compound; symmetry; functional; result
triclinic SbPS; P1, triclinic; r²SCAN+rVV10 shifted to the HSE06 gap; "n (λ = 589 nm, E at 34° to a) 3.62; refractive index at 37° from [001] at a wavelength of 589 nm 3.78; refractive index at 589 nm in a direction 4° from the b axis 4.56"
C6H6N4O3Pb; P21/c; r²SCAN+rVV10 shifted to the HSE06 gap; "refractive index at 30° from [001] at a wavelength of 589 nm 1.86; n (λ = 589 nm, E at 45° to a) 2.01; refractive index nb at 589 nm 2.15"
monoclinic TiMgSiO₅; Cc, monoclinic; r²SCAN shifted to the HSE06 gap; "refractive index nb at 589 nm 1.90; refractive index (589 nm, nearly ⊥ bc plane) 1.90; refractive index at 4° from [001] at a wavelength of 589 nm 2.03"
monoclinic Fe₄NiCuO₈; C2/m, monoclinic; r²SCAN+U shifted to the HSE06 gap; "n (λ = 589 nm, E at 47° to a) 2.34; refractive index at 12° from [001] at a wavelength of 589 nm 2.36; refractive index nb at 589 nm 2.43"
SrMg2Hf2O7; I4/mmm; r²SCAN shifted to the HSE06 gap; "ordinary refractive index at 589 nm 1.92; c-axis refractive index at 589 nm 1.91"
LiSrPuSe3; P21/m; r²SCAN+rVV10 shifted to the HSE06 gap; "n (λ = 589 nm, E at 31° to a) 2.45; refractive index nb at 589 nm 2.75; refractive index at 44° from [001] at a wavelength of 589 nm 2.87"
C6H7N3O; C2/c; r²SCAN+rVV10 shifted to the HSE06 gap; "refractive index at 31° from [001] at a wavelength of 589 nm 1.78; refractive index nb at 589 nm 1.81; n (λ = 589 nm, E at 45° to a) 2.10"
SrSn4Te5; Immm; r²SCAN+rVV10 shifted to the HSE06 gap; "n (E ∥ a, λ = 589 nm) 3.80; refractive index nb at 589 nm 3.37; c-axis refractive index at 589 nm 4.18"
tetragonal Cs₄OI₂; I4/mmm, tetragonal; r²SCAN+rVV10 shifted to the HSE06 gap; "ordinary refractive index at 589 nm 1.76; c-axis refractive index at 589 nm 1.82"
rhombohedral BaB₂H₆; R3m, rhombohedral; r²SCAN+rVV10 shifted to the HSE06 gap; "ordinary refractive index at 589 nm 1.84; c-axis refractive index at 589 nm 1.78"
La2NiSnO6; P21/c; r²SCAN+U shifted to the HSE06 gap; "refractive index (589 nm, nearly ⊥ ab plane) 2.08; refractive index at 589 nm in a direction 5° from the b axis 2.09; n (λ = 589 nm, E at 7° to a) 2.10"
Mn5Si3O12; I41/a; r²SCAN+U shifted to the HSE06 gap; "ordinary refractive index at 589 nm 1.97; c-axis refractive index at 589 nm 1.95"
orthorhombic Dy₂SiO₄Se; Pbcm, orthorhombic; r²SCAN shifted to the HSE06 gap; "n (E ∥ a, λ = 589 nm) 2.25; refractive index nb at 589 nm 2.25; c-axis refractive index at 589 nm 2.22"
monoclinic RhLiF₅; C2/c, monoclinic; r²SCAN shifted to the HSE06 gap; "refractive index at 14° from [001] at a wavelength of 589 nm 1.80; refractive index nb at 589 nm 1.84; n (λ = 589 nm, E at 41° to a) 1.87"
monoclinic TiLiRbSe₃; C2/c, monoclinic; r²SCAN+rVV10 shifted to the HSE06 gap; "n (λ = 589 nm, E at 40° to a) 2.34; refractive index nb at 589 nm 2.95; refractive index at 30° from [001] at a wavelength of 589 nm 3.54"
tetragonal Fe₂Ba₂As₄O₁₁; I4/mcm, tetragonal; r²SCAN+U shifted to the HSE06 gap; "ordinary refractive index at 589 nm 2.00; c-axis refractive index at 589 nm 1.99"
monoclinic Na₃LiC₂O₆; C2/m, monoclinic; r²SCAN shifted to the HSE06 gap; "refractive index at 34° from [001] at a wavelength of 589 nm 1.45; refractive index nb at 589 nm 1.61; n (λ = 589 nm, E at 22° to a) 1.62"
GaOF; Fddd; r²SCAN shifted to the HSE06 gap; "n (E ∥ a, λ = 589 nm) 1.77; refractive index nb at 589 nm 1.79; c-axis refractive index at 589 nm 1.79"
orthorhombic ZnCaBr₄; Cmcm, orthorhombic; r²SCAN+rVV10 shifted to the HSE06 gap; "n (E ∥ a, λ = 589 nm) 1.84; refractive index nb at 589 nm 1.86; c-axis refractive index at 589 nm 1.89"
monoclinic Pu₂PbCl₈; C2/m, monoclinic; r²SCAN+rVV10 shifted to the HSE06 gap; "refractive index nb at 589 nm 1.78; refractive index at 32° from [001] at a wavelength of 589 nm 1.82; n (λ = 589 nm, E at 19° to a) 1.87"
Mg3V2O8; R-3m; r²SCAN shifted to the HSE06 gap; "ordinary refractive index at 589 nm 2.06; c-axis refractive index at 589 nm 1.96"
tetragonal ScCdNaF₆; P4₂nm, tetragonal; r²SCAN shifted to the HSE06 gap; "ordinary refractive index at 589 nm 1.46; c-axis refractive index at 589 nm 1.49"
monoclinic AlLaTe₃; C2/m, monoclinic; r²SCAN+rVV10 shifted to the HSE06 gap; "refractive index at 23° from [001] at a wavelength of 589 nm 3.38; refractive index nb at 589 nm 3.51; n (λ = 589 nm, E at 24° to a) 3.56"
KBa2NpS5; Immm; r²SCAN+rVV10 shifted to the HSE06 gap; "n (E ∥ a, λ = 589 nm) 2.36; refractive index nb at 589 nm 2.85; c-axis refractive index at 589 nm 2.49"